r2SCAN meta-GGA run on BaThOs4P4 (P4/mmm) finished: magnetic moment per atom = 0.00 μB/atom
r2SCAN meta-GGA run on NaIrAsO6 (P312) finished: magnetic moment per atom = 0.00 μB/atom